First-principles data

(010)-oriented magnesium orthosilicate surface (Fddd, #70), film thickness 9.3 Å by HSE06 hybrid DFT => calculated energy band gap 5.50 eV; vs measured: bulk Mg2SiO4 (forsterite, Pnma): band gap 7.8 eV
KAuI4 (P21/c) by HISS => calculated direct band gap 1.394 eV
ZrSeTe (P63mc, #186), free-standing 2D crystal, 5L by HSE06+D3(BJ) => calculated energy band gap 0.22 eV
Hf4SbAs2P (P-6m2, #187), tin on the antimony site (Sn_Sb), 1/4 substitution by HSE06 hybrid DFT => substitution energy 0.80 eV
Ti3Cu2O (P4132, #213), manganese on the copper site (Mn_Cu), 1/8 substitution by HSE06 hybrid DFT => spin polarization near the Fermi level -8.27 %, cell spin magnetic moment 1.532 μ_B, highest spin magnetic moment among all atomic sites 3.970 μ_B
Ga4BAs4Sb (R3m), (11-20) surface, 7.9 Å film by HISS => calculated direct band gap 1.997 eV
Cu2MoSe4 (I-42m, #121), free-standing 2D crystal, number of layers: 1 by HSE06 hybrid DFT (remark: doubtful: it includes the strain energy of another functional's geometry) => enthalpy of formation -0.41 eV atom⁻¹
BaSrSe2O6 (R-3, #148), neutral selenium self-interstitial (Se_i), 30-atom simulation cell, with respect to the elemental phases by r²SCAN+rVV10 => E_f 1.63 eV
lead(II) oxide (P63mc, #186), free-standing 2D crystal, number of layers: 1 by rVV10 => calculated energy band gap 2.25 eV; vs measured: bulk PbO (phase not stated): band gap 2.76 eV
Ca3Mg7In4 (P-1, #2), barium on the calcium site (Ba_Ca) (18-fold site), 1/6 substitution by HSE06 hybrid DFT => near-Fermi-level density of states (DOS, window half-width ≈ 0.4 eV) 0.391 states/eV per atom
(11-20)-oriented ScInSe2 surface (R-3m, #166), film thickness 3.9 Å by DFT-LDA (remark: doubtful: it includes the strain energy of another functional's geometry) => specific surface energy 0.55 J m⁻²
chromium gallium carbide MAX phase, oxygen on the carbon site (O_C), 1/8 substitution by r2SCAN meta-GGA => cell length a 2.925 Å, length of lattice vector c 12.54 Å